First-principles data

Within HSE06 hybrid DFT, Y₂NiAl₄Si₂ (I4/mmm, #139) is found to have a DOS within ~0.4 eV of EF of 0.272 states/eV per atom. Co substituting for Pt (site 2 of 2) in Pt3Si (Pnma) (1 in 24) was studied in HSE06 hybrid DFT, where its DOS within ~0.4 eV of EF equals 0.226 states/eV per atom, its DOS spin polarization near EF equals -1.62 %, its net spin magnetisation per cell equals 1.899 Bohr magnetons and its largest atomic spin magnetic moment equals 1.971 Bohr magnetons. Within DFT (PBEsol), an arsenic-on-silicon substitution in La₃FeAl₃Si₂ (P31m, #157) (1 in every 6 substituted) is found to have a DOS within ~0.4 eV of EF of 0.576 states/eV per atom. Within DFT (PBEsol), a neutral nitrogen interstitial in Sc₂ZrGaN (P4/mmm, #123) (supercell of 40 atoms) is found to have a DOS within ~0.4 eV of EF of 0.477 states/eV per atom. LaPd₆Bi (P4/mmm, #123) was studied in BLYP, where its DOS within ~0.4 eV of EF equals 0.368 states/eV per atom. Sc2Ir3Ga (P-3m1) was studied in r2SCAN+SOC, where its DOS within ~0.4 eV of EF equals 0.162 states/eV per atom. Within DFT (PBEsol), Nb substituting for Ta in TaIr (P4/mmm) (6.25% Nb) is found to have a DOS within ~0.4 eV of EF of 0.743 states/eV per atom. Within mBEEF, a platinum-on-nickel substitution in TiCoNiCu (F4̄3m, #216) (1 in every 8 substituted) is found to have a DOS within ~0.4 eV of EF of 0.527 states/eV per atom.